DFT results

LAK ΔSCF on r2SCAN geometries gives a Zn atom (neighbours O at 1.88, 1.91, 1.98 and 2.06 Å; nearest metal In at 2.92 Å; 2.21 Å from the defect) at interstitial H (charge +1; as a hydroxyl; nearest metals Zn at 2.2 Å, In at 2.5 Å, In at 2.6 Å, Ga at 2.6 Å and In at 2.7 Å) in InGaZnO4 in the amorphous phase (remark: not checked against measurements; a learned potential made the glass; without the cell's charged background, about 0.2 eV higher per unit of positive charge) a core-level Zn 2p binding-energy shift (relative to its element's mean in the defect-free film) of 0.51 eV.